PET-MAD-S 1.6 (machine-learned potential) run on orthorhombic Co2RhNi3Mg6 [Immm], -2% biaxial strain in the (001) plane finished: softest optical mode frequency at q = 0 (negative if unstable) = 77.01 cm^-1
HSE06 run on Cs2NaGaF6 [Fm-3m] finished: volume per atom = 16.8 A^3/atom